Formula  Symmetry  Case  Functional  Remark  Result
alpha-Al2O3  R-3c, No. 167  Re at the Al position, charge +1, spin 3/2, about C3 symmetry, nucleus: O with 4 Al at 1.82 to 1.98 Å, 3.85 Å from the atom with the most spin, mean of 3 alike  r²SCAN on HSE06 geometries  -  C_Q(¹⁷O) 2.17 MHz; net spin within the atom's Voronoi cell 0.003 electrons
ferroelectric orthorhombic HfO2  -  O self-interstitial neighboring Si at the Hf position, charge -1, spin 1/2, about C1 symmetry, nucleus: O with 1 Si at 1.76 Å, 1 O at 1.98 Å and 2 Hf at 2.13 to 2.26 Å, part of the defect and with the most spin  r²SCAN on HSE06 geometries  this charge is never the stable one; the electron may be partly the host's own; the sign means little, as η is near 1  C_Q(¹⁷O) -5.28 MHz
ordered Hf0.5Zr0.5O2  Pc, No. 7  Y at the Zr position neighboring N at the O position, polar orthorhombic phase, Hf and Zr in alternate (001) planes, charge +3, spin 1/2, on the O site with 1 Hf and 2 Zr at a mean 2.11 Å, about C1 symmetry, nucleus: O with 2 Hf at 2.06 to 2.36 Å and 2 Zr at 2.16 to 2.22 Å, 3.5 Å from the atom with the most spin  PBEsol on HSE06 geometries  the sign means little, as η is near 1  C_Q(¹⁷O) 0.94 MHz
β-Ga2O3  C2/m  Ca on Ga's site next to Zr on Ga's site, charge +1, spin 1/2, on the Ga site with 6 O at a mean 2.00 Å and the Ga site with 6 O at a mean 2.00 Å, about C1 symmetry, nucleus: O with 3 Ga at 1.84 to 1.97 Å, 2.77 Å from the atom with the most spin  r²SCAN on HSE06 geometries  -  C_Q(¹⁷O) 3.37 MHz; net spin within the atom's Voronoi cell 0.105 electrons
monoclinic ZrO2  P2_1/c, No. 14  Si at the Zr position neighboring Ge at the Zr position, charge -1, spin 1/2, about C1 symmetry, nucleus: O with 1 Ge at 1.85 Å and 2 Zr at 2.07 to 2.17 Å, 1.85 Å from the atom with the most spin  r²SCAN on HSE06 geometries  this charge is never the stable one  C_Q(¹⁷O) -3.60 MHz; net spin within the atom's Voronoi cell 0.085 electrons
α-quartz SiO2  P3_221, No. 154  Zr at the Si position neighboring C at the Si position, charge -1, spin 1/2, about C1 symmetry, nucleus: O with 1 C at 1.37 Å and 1 Si at 1.62 Å, 1.37 Å from the atom with the most spin  r²SCAN on HSE06 geometries  a lower, rearranged state exists  C_Q(¹⁷O) -8.45 MHz; net spin within the atom's Voronoi cell 0.076 electrons
HfSiO4  I41/amd  P on Si's site next to Y on Hf's site, charge +1, spin 1/2, about Cs symmetry, nucleus: O with 1 Si at 1.59 Å, 1 Hf at 2.12 Å and 1 Y at 2.35 Å, 2.52 Å from the atom with the most spin  r²SCAN on HSE06 geometries  -  C_Q(¹⁷O) -2.70 MHz; net spin within the atom's Voronoi cell 0.039 electrons